Calculated properties

TASK gives an O vacancy with added OH near the interface of nitrided SiO2 on the polar faces of 4H-SiC (depth 0.9 Å in the nitrided amorphous SiO2 from interface 1 with the Si-face (0001) 4H-SiC) (remark: one site in one model; shallow levels aren't counted; a lower structure may be missing) a favoured charge state with the Fermi energy at the 4H-SiC VBM of 1 e and a thermodynamically stable charge state with the Fermi level at the 4H-SiC CBM of -1 e.